DFT results

UCo4Sn (space group F-43m) (+1.5% uniaxial deformation along [111]) was studied in HISS, where its calculated band gap equals 0.0 eV.
Within evGW0@r2SCAN, C10F8N2 (space group P21/c) is found to have a calculated band gap of 6.0 eV.
Ba3CaS4 (space group P4/mmm) (constrained to the Ba3CaSe4 lattice) was studied in HSEsol, where its calculated band gap equals 3.1 eV.
Y2WMoSi2C (space group Cm) (+1% uniaxial deformation along [001]) was studied in HSE, where its calculated band gap equals 0.0 eV.
Within HSEsol, Hf2NbGa2 (space group P4/mbm) (constrained to the Ta2NbGa2 lattice) is found to have a calculated band gap of 0.0 eV.
Within HSE, InGa2 (space group I4/mmm) is found to have a calculated band gap of 0.0 eV.
Within r²SCAN, TiMoCo6 (space group P-6m2) (biaxial ε∥ = -2%, (0001) plane) is found to have a calculated band gap of 0.0 eV.
Within MS-PBEl, TiMoTaC3 (space group C2) is found to have a calculated band gap of 0.0 eV.